DFT results

Calculations on Nb₆GaBi in Pm3̄, no. 200 with GGA-PBEsol yield an E_f of -0.09 eV atom⁻¹.
With r²SCAN, we obtain for Zr₅Zn in P6̄2m, no. 189 an E_f of -0.02 eV atom⁻¹.